## AlZnAsSe (R3m)
PBEsol+D3(BJ) results
C13: 40.38 GPa
C33: 127.9 GPa
C44: 28.10 GPa
Poisson's ratio (Hill): 0.300
polycrystalline P-wave velocity: 4.974 km/s
isotropic aggregate V_S: 2.659 km/s

## Ga2Ge2O7 (C2/m)
r²SCAN results
directionally averaged hole effective mass (harmonic mean): 1.853 m_e